First-principles data

| Formula | Symmetry | System | Method | Result |
|---|---|---|---|---|
| rock-salt GaN | Fm-3m, #225 | under biaxial strain of +4.5% in the (110) plane | PBEsol | E_strained − E_unstrained 57.58 meV atom⁻¹; average in-plane stress (tensile positive) 20.07 GPa |
| Y2ScInN4 | P4/mmm, #123 | under biaxial strain of +3% in the (001) plane | PBEsol | E_strained − E_unstrained 24.56 meV atom⁻¹; average in-plane stress (tensile positive) 9.241 GPa |
| B2NP | Pmn21 | -1.5% uniaxial strain along [010] | PBEsol+D3 | E_strained − E_unstrained 3.474 meV atom⁻¹; uniaxial stress σ (positive in tension) -8.709 GPa |
| Rb2SeCl4IBr | I4mm, #107 | +2.4% biaxial strain in (110), no Poisson relaxation | SCAN+rVV10 | E_strained − E_unstrained 3.254 meV atom⁻¹; average in-plane stress (tensile positive) 0.849 GPa |
| In3GaAlN5 | R3m, #160 | under biaxial strain of +3% in the (10-10) plane | PET-OMat-S (machine-learned potential) | E_strained − E_unstrained 20.39 meV atom⁻¹; average in-plane stress (tensile positive) 7.522 GPa |
| Ga2Al2P3Sb | R3m | +4.5% shear strain between [0001] and [1-100] | r²SCAN | E_strained − E_unstrained 5.874 meV atom⁻¹; shear stress component 1.886 GPa |
| Hg2Zn3S5 | R3m, #160 | uniaxially strained by +1% along [11-20] | SevenNet-l3i5 (machine-learned potential) | E_strained − E_unstrained 0.371 meV atom⁻¹; uniaxial stress σ (positive in tension) 0.519 GPa |
| Zr3GeO8 | I-42m, #121 | under biaxial strain of -1% in the (110) plane | r²SCAN | E_strained − E_unstrained 2.552 meV atom⁻¹; average in-plane stress (tensile positive) -3.777 GPa |
| Ga3Al2AsSb4 | R3m, #160 | uniaxial [0001] strain of -2.4%, laterally clamped | PET-MAD-S 1.6 (machine-learned potential) | E_strained − E_unstrained 5.636 meV atom⁻¹; uniaxial stress σ (positive in tension) -2.697 GPa |
| cubic GaAs | - | under biaxial strain of -1% in the (110) plane | PBEsol | E_strained − E_unstrained 2.195 meV atom⁻¹; average in-plane stress (tensile positive) -1.544 GPa |
| 1T-HfS2 | P-3m1, #164 | under biaxial strain of -0.75% in the (0001) plane | r²SCAN+D3(BJ) | E_strained − E_unstrained 1.583 meV atom⁻¹; average in-plane stress (tensile positive) -1.403 GPa |
| MgGeP2 | I-42d, #122 | uniaxially strained by +0.8% along [001] | PBEsol | E_strained − E_unstrained 0.162 meV atom⁻¹; uniaxial stress σ (positive in tension) 0.300 GPa |
| KNa2Sb | Fm-3m, #225 | under biaxial strain of -1.6% in the (001) plane | LDA | E_strained − E_unstrained 2.009 meV atom⁻¹; average in-plane stress (tensile positive) -0.687 GPa |
| Fe2Al3Ga | C2, #5 | under biaxial strain of -1% in the (001) plane | PBEsol | E_strained − E_unstrained 2.636 meV atom⁻¹; average in-plane stress (tensile positive) -3.449 GPa |
| BeZnSeTe | R3m, #160 | uniaxially strained by +4.5% along [1-100] | PBEsol | E_strained − E_unstrained 11.84 meV atom⁻¹; uniaxial stress σ (positive in tension) 3.963 GPa |
| CdI2-type SiS2 | P-3m1 | -1.5% biaxial strain in the (0001) plane | BEEF-vdW | E_strained − E_unstrained 6.565 meV atom⁻¹; average in-plane stress (tensile positive) -3.556 GPa |
| Y3As2Bi | P-3m1, #164 | under biaxial strain of +0.8% in the (0001) plane | PET-OMat-S (machine-learned potential) | E_strained − E_unstrained 1.081 meV atom⁻¹; average in-plane stress (tensile positive) 0.804 GPa |
| RuIn3 | P42/mnm | -1.2% biaxial strain in the (110) plane | PET-OMat-S (machine-learned potential) | E_strained − E_unstrained 3.308 meV atom⁻¹; average in-plane stress (tensile positive) -1.937 GPa |
| CaPdF6 | Fm-3m, #225 | under biaxial strain of +3% in the (111) plane | r²SCAN+D3(BJ) | E_strained − E_unstrained 3.964 meV atom⁻¹; average in-plane stress (tensile positive) 1.221 GPa |
| rock-salt CaO | Fm-3m, #225 | under biaxial strain of +2% in the (110) plane | r²SCAN | E_strained − E_unstrained 7.987 meV atom⁻¹; average in-plane stress (tensile positive) 4.748 GPa |
| cubic BP | - | uniaxially strained by +1% along [110] | BLYP | E_strained − E_unstrained 1.327 meV atom⁻¹; uniaxial stress σ (positive in tension) 3.481 GPa |
| cubic Hf3N4 | I-43d | +1.5% uniaxial strain along [110] | r²SCAN | E_strained − E_unstrained 1.897 meV atom⁻¹; uniaxial stress σ (positive in tension) 3.525 GPa |
| δ-GaSe | P63mc | -1% uniaxial strain along [1-100] | r²SCAN+D3(BJ) | E_strained − E_unstrained 0.742 meV atom⁻¹; uniaxial stress σ (positive in tension) -0.971 GPa |
| SnSi3 | Cm, #8 | under biaxial strain of +1.5% in the (001) plane | PBEsol | E_strained − E_unstrained 4.711 meV atom⁻¹; average in-plane stress (tensile positive) 2.133 GPa |
| Al2B6N5P3 | P3m1, #156 | under biaxial strain of -1.5% in the (0001) plane | PET-OMAD-S (machine-learned potential) | E_strained − E_unstrained 6.048 meV atom⁻¹; average in-plane stress (tensile positive) -7.167 GPa |
| Zn4OTe3 | P-43m, #215 | under biaxial strain of +1.5% in the (001) plane | AM05 | E_strained − E_unstrained 1.807 meV atom⁻¹; average in-plane stress (tensile positive) 0.890 GPa |
| CdZn2SSe2 | Cm, #8 | uniaxially strained by +3% along [100] | PBEsol | E_strained − E_unstrained 5.344 meV atom⁻¹; uniaxial stress σ (positive in tension) 2.514 GPa |
| CdCN2 | R-3m, #166 | under +3.6% shear between [11-20] and [1-100] | r²SCAN+D3(BJ) | E_strained − E_unstrained 1.613 meV atom⁻¹; shear stress component 1.099 GPa |
| InAl2PAs2 | P3m1, #156 | uniaxially strained by +1% along [0001] | r²SCAN | E_strained − E_unstrained 0.967 meV atom⁻¹; uniaxial stress σ (positive in tension) 1.315 GPa |
| Sn2O3 | C2/m, #12 | +2% biaxial strain in (001), no Poisson relaxation | MACE-MPA-0+D3(BJ) (machine-learned potential) | E_strained − E_unstrained 5.201 meV atom⁻¹; average in-plane stress (tensile positive) 2.597 GPa |
| RuAl2 | I4/mmm | -0.75% uniaxial strain along [110] | PBEsol | E_strained − E_unstrained 0.744 meV atom⁻¹; uniaxial stress σ (positive in tension) -2.334 GPa |
| CuAgZnSiSTe3 | P1, #1 | +1.6% biaxial strain in (001), no Poisson relaxation | MACE-MPA-0 (machine-learned potential) | E_strained − E_unstrained 3.964 meV atom⁻¹; average in-plane stress (tensile positive) 1.432 GPa |